First-principles data

rhombohedral AuInLaPt in #160
functional: r²SCAN+SOC
volume: 23.2 Å³ per atom